Within B3LYP-D4/C-PCM, the second transition state for cleavage of the Si–Ge bond in the SiGe cluster model Si(GeH3)(OH)2-GeH3 by HF2⁻ in water (6 further explicit waters, etchant at 1 mol/L, associative path; at this point: Si-Ge breaks) is found to have a Si-Ge bond distance (bond to the leaving group) of 3.024 angstrom and an imaginary frequency magnitude of 106 cm⁻¹. An ordered monolayer of the thiol C6HF5S (R-SH → RS* + H*, R = pentafluorophenyl, H* on a surface anion) on adsorbate-free rutile-type SnO2(110) (packing density 2.33 molecules/nm², 1 per supercell) was studied in rev-vdW-DF2 (remark: this kind of calculation missed its lab check; sensitive to the slab's thickness; such changes were mostly too negative), where its coating-induced work function change Δφ from the vacuum level shift under flat-band conditions equals -0.39 eV. Within LAK on r2SCAN geometries, an O atom (bonded to 1 In and 2 Ga; 3.89 Å from the defect) at interstitial H (charge +1; as a hydroxyl; nearest metals Ga at 2.6 Å, Ga at 2.6 Å, Ga at 2.7 Å, Ga at 3.1 Å and In at 3.3 Å) in amorphous In-Ga-O with In:Ga = 1:2 (remark: such values missed their lab check; a learned potential made the glass; includes a lasting rearrangement of the glass) is found to have a ¹⁷O QCC (C_Q) of 4.80 MHz. Within RPBE//r2SCAN+rVV10, the etch step COF2(g) → COF (on 1 Ge and 1 Si) + F (on 1 Si) (COF2 breaking its C-F bond) on Si0.5Ge0.5(100)-p(2×2) buckled-dimer surface, no adsorbates (1.22 nm² surface cell) (remark: not checked against measurements; one random arrangement of the alloy; the path starts from an adduct; the saddle covers only a later part of the step; the saddle covers only part of the step) is found to have a ΔE‡_rev of 1.99 eV. Within harmonic transition-state theory on RPBE//rev-vdW-DF2, Mo(CH2CHCHCH2)3* + O* → Mo(CH2CHCHCH2)2* + CH2CHCH(CH2)O* on Mo(110) (9.1 O/nm² precoverage) (surface cell area 1.75 nm²) (remark: the barrier may be too high, as the path starts above the reactants' lowest state; the layer rearranges into a higher form than its reference, and a lower one may exist; only an estimate, as no saddle converged; may be too fast, as any rise to the separated fragments isn't counted) is found to have a log10 k_fwd (s⁻¹ per site, unit coverages) at 200 °C of -19.2, a log10 k_fwd (s⁻¹ per site, unit coverages) at 300 °C of -13.1 and a log10 k_fwd (s⁻¹ per site, unit coverages) at 400 °C of -8.9. Within DD-PBE0 on HSE06 geometries, a Ru_Ga center in GaN (gallium nitride) (charge +2, spin 1/2, about Cs symmetry, nucleus: Ga with 4 N at 1.93 to 2.03 Å, 3.26 Å from the atom with the most spin) is found to have a ⁶⁹Ga quadrupolar coupling constant CQ of 28.9 MHz and a ∫(ρ↑ − ρ↓) dV over the atom's Voronoi cell of 0.008 electrons. Within LDA on r2SCAN+rVV10 geometries, (001)-oriented polar orthorhombic Hf0.5Zr0.5O2 (space group Pca2_1) between short-circuited nitrogen-terminated VN(111) electrodes (film thickness 8 cation planes, ordered cation arrangement, misfit strain taken up by rock-salt VN, sharp interfaces, no domain walls, P measured from cubic fluorite) (remark: the same calculation in r2SCAN+rVV10 missed its lab check; an electrode reconstructed; sensitive to spin; includes any change in the interface's bonding) is found to have a change in electron Schottky barrier height on polarization reversal (P away from minus toward the electrode) of -1.40 eV. Within DFT-r2SCAN, a nearest-neighbor Ga_Hf–V_O pair in ordered Hf0.5Zr0.5O2 (No. 7) (at an O site coordinated by 2 Hf and 1 Zr (mean distance 2.11 Å), magnetic moment 1 μB in charge state +2 and 0 μB in charge state +1) (remark: one charge would lose its carrier to a band; such values missed their lab check) is found to have an effective phonon energy at charge +2, +2/+1 configuration coordinate of 24 meV, a relaxation energy in charge state +1, from the equilibrium geometry of charge state +2 of 1.17 eV, a Huang–Rhys factor on the q = +1 potential energy surface, starting from the q = +2 structure of 32, an effective phonon energy at charge +1, +2/+1 configuration coordinate of 31 meV and a photoluminescence linewidth at 0 K for recombination of a conduction-band electron with the defect in charge state +2 of 0.54 eV.